Ba$_{2}$CuNi in Amm2 by HSE06 → density of states within about 0.2 eV of the Fermi level 0.636 states/eV per atom, mean Fermi velocity 4.207 10⁵ m/s
Hf2Pt2GaSb in I-42d by PBEsol → hole mass (harmonic mean over directions) 0.430 m_e, shear modulus (Hill average) 64.97 GPa, Young's modulus (Hill average) 170.8 GPa, elastic constant C11 221.3 GPa, elastic constant C12 121.0 GPa